We ran r²SCAN on a Ga atom (bonded to 5 O; 2.96 Å from the defect) at an O vacancy (charge +2; the missing O was bonded to 3 Ga; nearest metals Ga at 2.4 Å, Ga at 2.4 Å, Ga at 3.0 Å, Ga at 3.2 Å and Ga at 3.5 Å) in glassy Ga2O3 (remark: not checked against measurements; a learned potential made the glass; includes a lasting rearrangement of the glass; without the cell's charged background, about 0.2 eV higher per unit of positive charge; with the core hole its sign may differ) and found that its initial-state ΔBE(Ga 1s) vs. the Ga mean in the defect-free film is -0.06 eV and its Ga 1s binding energy shift in the initial-state approximation, relative to the same atom without the defect is 0.17 eV.

We ran r²SCAN on a Ga atom (neighbours O at 1.86, 1.90 and 1.91 Å; H at 1.67 and 2.05 Å; nearest metal Zn at 3.17 Å; 1.67 Å from the defect) at an O vacancy holding two H (charge 0; as two H on metals; the missing O was bonded to 1 In, 1 Ga and 2 Zn; nearest metals Ga at 1.8 Å, Zn at 2.0 Å, In at 2.2 Å, Zn at 2.3 Å and In at 3.6 Å) in amorphous InGaZnO4 (cooled at 270 K/ps) (remark: not checked against measurements; a learned potential made the glass; with the core hole its sign may differ) and found that its initial-state ΔBE(Ga 1s) vs. the Ga mean in the defect-free film is 0.64 eV and its Ga 1s binding energy shift in the initial-state approximation, relative to the same atom without the defect is 0.47 eV.

We ran r²SCAN on a Ga atom (bonded to 4 O; to 5 O without the defect; 2.32 Å from the defect) at an O vacancy (charge +2; the missing O was bonded to 3 Ga; nearest metals Ga at 2.3 Å, Ga at 2.6 Å, Ga at 2.8 Å, Ga at 2.8 Å and Zn at 2.9 Å) in amorphous mixed oxide of indium, gallium and zinc in the atomic proportions 1:3:2 (remark: not checked against measurements; a learned potential made the glass; without the cell's charged background, about 0.2 eV higher per unit of positive charge; with the core hole its sign may differ) and found that its initial-state ΔBE(Ga 1s) vs. the Ga mean in the defect-free film is -0.10 eV and its Ga 1s binding energy shift in the initial-state approximation, relative to the same atom without the defect is 0.16 eV.

When a Ga atom (bonded to 4 O; 2.62 Å from the defect) at an O vacancy (charge +2; the missing O was bonded to 1 In, 1 Ga and 2 Zn; nearest metals Zn at 2.0 Å, Zn at 2.3 Å, In at 2.6 Å, Ga at 2.6 Å and In at 3.3 Å) in amorphous mixed oxide of indium, gallium and zinc in the atomic proportions 3:1:2 is calculated with r²SCAN (remark: not checked against measurements; a learned potential made the glass; without the cell's charged background, about 0.2 eV higher per unit of positive charge; with the core hole its sign may differ), the initial-state ΔBE(Ga 1s) vs. the Ga mean in the defect-free film is 0.18 eV and the Ga 1s binding energy shift in the initial-state approximation, relative to the same atom without the defect is -0.08 eV.

We ran r²SCAN on a Ga atom (neighbours O at 1.80, 1.85 and 1.93 Å; H at 1.59 Å; nearest metal Ga at 2.72 Å; 1.59 Å from the defect) at an O vacancy holding one H (charge +1; as H on metal; the missing O was bonded to 3 Ga; nearest metals Ga at 1.8 Å, Ga at 2.2 Å, Ga at 2.3 Å, Ga at 2.8 Å and Ga at 3.4 Å) in amorphous ternary oxide containing indium and gallium in a mole ratio of 1 to 5 (remark: not checked against measurements; a learned potential made the glass; without the cell's charged background, about 0.2 eV higher per unit of positive charge; with the core hole its sign may differ) and found that its initial-state ΔBE(Ga 1s) vs. the Ga mean in the defect-free film is 0.42 eV and its Ga 1s binding energy shift in the initial-state approximation, relative to the same atom without the defect is 0.32 eV.

We ran r²SCAN on a Ga atom (neighbours O at 1.83, 1.87 and 1.95 Å; H at 1.53 Å; nearest metal Zn at 2.78 Å; 1.53 Å from the defect) at an O vacancy holding one H (charge -1; as H on metal; the missing O was bonded to 1 Ga and 2 Zn; nearest metals Zn at 1.6 Å, Ga at 1.6 Å, Zn at 2.2 Å, Zn at 2.6 Å and In at 3.3 Å) in amorphous mixed oxide of indium, gallium and zinc in the atomic proportions 2:1:1 (remark: not checked against measurements; a learned potential made the glass; the structure isn't a minimum in HSE06; it may ionize in a larger cell; metals trap two of the electrons, and in HSE06 such forms are almost never as stable as charge +1; without the cell's charged background, about 0.2 eV higher per unit of positive charge; with the core hole its sign may differ) and found that its initial-state ΔBE(Ga 1s) vs. the Ga mean in the defect-free film is 0.33 eV and its Ga 1s binding energy shift in the initial-state approximation, relative to the same atom without the defect is 0.11 eV.

When a Ga atom (bonded to 4 O; 3.66 Å from the defect) at an O vacancy (charge +2; the missing O was bonded to 1 In and 2 Ga; nearest metals Ga at 2.6 Å, In at 2.7 Å, Ga at 3.1 Å, Ga at 3.3 Å and Zn at 3.4 Å) in amorphous mixed oxide of indium, gallium and zinc in the atomic proportions 1:4:1 is calculated with r²SCAN (remark: not checked against measurements; a learned potential made the glass; includes a lasting rearrangement of the glass; without the cell's charged background, about 0.2 eV higher per unit of positive charge; with the core hole its sign may differ), the initial-state ΔBE(Ga 1s) vs. the Ga mean in the defect-free film is -0.03 eV and the Ga 1s binding energy shift in the initial-state approximation, relative to the same atom without the defect is -0.05 eV.

We ran r²SCAN on a Ga atom (bonded to 4 O; 3.24 Å from the defect) at an O vacancy (charge 0; the missing O was bonded to 1 In, 2 Ga and 1 Zn; nearest metals Ga at 1.6 Å, In at 1.6 Å, Zn at 1.9 Å, Ga at 3.2 Å and Ga at 3.2 Å) in amorphous mixed oxide of indium, gallium and zinc in the atomic proportions 1:2:1 (remark: not checked against measurements; a learned potential made the glass; includes a lasting rearrangement of the glass; with the core hole its sign may differ) and found that its initial-state ΔBE(Ga 1s) vs. the Ga mean in the defect-free film is -0.28 eV and its Ga 1s binding energy shift in the initial-state approximation, relative to the same atom without the defect is -0.09 eV.